Computed values

| compound | space group | system | theory | remark | magnetization M [μ_B/atom] | experimental value |
|---|---|---|---|---|---|---|
| ScCo₂O₆ | P3̄1m | - | PBEsol | - | 0.3 | - |
| AgNiBa₄O₈ | Cmmm | uniaxially strained by +2% along [100] | r2SCAN-L | - | 0.0 | - |
| FeCsSb | P4/nmm | under 4 GPa | PBEsol | - | 0.0 | - |
| SrIrPdO6 | P312 | - | N12 | - | 0.3 | - |
| Rb2MnBr4 | I4/mmm | - | PBEsol | not the ground state | 0.7 | - |
| Ni₂FeB | Pnma | +1.5% biaxial strain parallel to (001) | PBEsol+SOC | - | 0.7 | - |
| InMoO₄ | Cmmm | - | HSE06 | - | 0.2 | - |
| CoCa₃O | Pm3̄m | 120° spiral magnetic order | HISS | - | 0.0 | - |
| Mn3Ge | P63/mmc | at 16 GPa | r2SCAN | - | 1.3 | Mn3Ge (D0_22, I4/mmm) at ambient pressure: saturation moment per atom = 0.23 μB (298 K, composition Mn3.4Ge) |
| MnPd₈ | I4/mmm | alternating spin-up and spin-down (110) planes | r2SCAN | - | 0.0 | - |
| NiPd₅ | P6̄2m | - | r2SCAN | - | 0.5 | - |
| MnLiKO₂ | C2/m | ferromagnetic | HSE06 | - | 1.0 | - |
| CrInF6 | R-3 | - | HLE16 | - | 0.4 | - |
| Ir₃Ag₂Co₂ | Cm | -0.8% biaxial strain parallel to (001) | HSE06 | doubtful: it relaxed to a cell whose proportions differ from the given one's by over 8% | 0.9 | - |
| NiPt₂CoFe₂ | P4mm | - | HSE06 | doubtful: the cell isn't fully relaxed | 1.7 | - |
| Ni₂Ba₃Ge₄O₁₄ | C2 | - | r2SCAN | - | 0.1 | - |
| Hf2TiIrO8 | C2/m | -1.5% biaxial strain in the (001) plane | PBEsol | - | 0.1 | - |
| CuSO₄ | I4̄ | in the unit cell of AgSO₄ | PBEsol | doubtful: the cells may be in different spin or electronic states, so their differences needn't come from the stated change | 0.2 | - |
| VPd3 | Pm-3m | +4.5% uniaxial strain along [001], other dimensions held | BEEF-vdW | - | 0.4 | - |
| Co5Al7 | Amm2 | +3% shear strain between [100] and [010] | HSE06 | doubtful: the cells may be in different spin or electronic states, so their differences needn't come from the stated change | 0.5 | - |
| TiCr2AlC2 | P63/mmc | at 5 GPa | OFR2 | - | 0.3 | - |
| Zn₄Pd₃Mn | P4/mmm | +2% biaxial strain parallel to (001) | PBEsol | - | 0.4 | - |
| Ni₅FeAs | P4/mmm | - | PBEsol | - | 0.7 | - |
| Fe₂CaB₂ | I4/mmm | - | HSE06 | - | 0.0 | - |
| Mn2GeBr6 | P-31c | - | PBEsol+SOC | - | 1.1 | - |
| Ru₂MnMg | R3̄m | -1.5% biaxial strain parallel to (0001) | BEEF-vdW | - | 0.0 | - |
| Fe7Pb7F34 | C2/m | - | LDA | not the ground state | 0.7 | - |
| Na3Mn2BiO6 | C2 | +2.25% biaxial strain in the (001) plane | EV93 | - | 0.0 | - |
| MnCrVGe | F4̄3m | - | PBEsol+SOC | doubtful | 0.5 | - |
| Co3NiAl2 | Cm | +1.6% biaxial strain in the (100) plane | HSE06 | - | 1.0 | - |
| GaCoFeV | F4̄3m | - | PBEsol | - | 0.2 | - |
| Sr3MnN3 | P63/m | -1% biaxial strain in the (0001) plane | r2SCAN | - | 0.2 | - |